We ran r²SCAN on monoclinic RbLu(SO$_{4}$)$_{2}$ [#13] (600 K) and found that its median free path ℓ of the phonons that carry heat is 3.7 nm and its median lifetime of heat-carrying phonons is 1.9 ps.
We ran r²SCAN on tetragonal Sr$_{2}$Pt$_{4}$AuSb$_{3}$ [#115] and found that its Au quadrupolar coupling constant C$_{Q}$ (absolute value) is 124 MHz and its highest ν$_{NQR}$(Au) is 62.0 MHz.
We ran DD-RSH-CAM on Ge on Se's site in Sc2GeSe4 [Fd-3m] and found that its (+/0) level relative to the valence band maximum is 0.24 eV, its (+/0) level's depth below the conduction band minimum is 1.03 eV, its (0/-) level relative to the valence band maximum is 0.69 eV, its (0/-) level's depth below the conduction band minimum is 0.58 eV, its (-/2-) level relative to the valence band maximum is 0.84 eV and its (-/2-) level's depth below the conduction band minimum is 0.43 eV.
When Mn on Zr's site in ZrP2O7 [Pnnm] (in the growth that favours it most) is calculated with r2SCAN with HSE06 band edges (remark: further charges may be stable; The perfect crystal gains by a distortion that a defect or a carrier set off in another calculation, so it is probably unstable at 0 K, and these numbers are for the undistorted form), the formation energy at the VBM for charge state +3 is 1.95 eV and the formation energy at the VBM for charge state +1 is 1.49 eV.
When electrons as charge carriers in orthorhombic Sr$_{2}$SnS$_{3}$F$_{2}$ [#62] is calculated with r2SCAN+SOC, the S (600 K, doping 1e+18 cm⁻³) is -574 uV/K, the S (600 K, doping 1e+19 cm⁻³) is -377 uV/K, the S (600 K, doping 1e+20 cm⁻³) is -193 uV/K and the S (600 K, doping 1e+21 cm⁻³) is -59 uV/K.
When Ta vacancy in Sr2InTaO6 [C2/m] is calculated with DD-RSH-CAM, the (3+/2+) level relative to the valence band maximum is 2.08 eV, the (3+/2+) level's depth below the conduction band minimum is 5.03 eV, the (2+/+) level relative to the valence band maximum is 2.38 eV and the (2+/+) level's depth below the conduction band minimum is 4.73 eV.
We ran r²SCAN on amorphous Ni$_{65}$Mg$_{22}$Mo$_{7}$Ta$_{6}$ alloy (remark: a learned potential made the glass; the density missed its lab check) and found that its elastic modulus is 103.713 GPa, its mean coordination by solid-angle shells is 12.187 and its mean bond length by solid-angle shells is 2.627 Å.
When the 197Au Mössbauer parameters of monoclinic La$_{3}$AuIn$_{3}$ [#12] is calculated with r²SCAN, the Au Mössbauer ΔE$_{Q}$ is 1.92 mm/s, the Au-site V$_{zz}$ is 17.9 ×10²¹ V/m² and the EFG asymmetry parameter η at the Au site is 0.19.
When the 197Au Mössbauer parameters of trigonal Ag$_{7}$Au$_{2}$ [#162] is calculated with r²SCAN, the Au Mössbauer ΔE$_{Q}$ is 0.51 mm/s, the Au-site V$_{zz}$ is 4.81 ×10²¹ V/m² and the EFG asymmetry parameter η at the Au site is 0.00.
When rhombohedral CdIn$_{4}$P$_{4}$S [#160] is calculated with r2SCAN+rVV10, the Cd RMS displacement per axis at 298 K is 0.127 angstrom, the In RMS displacement per axis at 298 K is 0.107 angstrom, the P RMS displacement per axis at 298 K is 0.102 angstrom and the S RMS displacement per axis at 298 K is 0.111 angstrom.
When Bi2Te2Se on GaS is calculated with r2SCAN+rVV10 with HSE06 band edges, the CBO (Bi$_{2}$Te$_{2}$Se − GaS) is -1.561 eV.
When orthorhombic Sc$_{7}$Au$_{2}$Te$_{2}$ [#44] is calculated with r²SCAN, the Au-site V$_{zz}$ is 17.3 ×10²¹ V/m², the EFG asymmetry parameter η at the Au site is 0.36, the Au quadrupolar coupling constant C$_{Q}$ (absolute value) is 229 MHz and the highest ν$_{NQR}$(Au) is 117 MHz.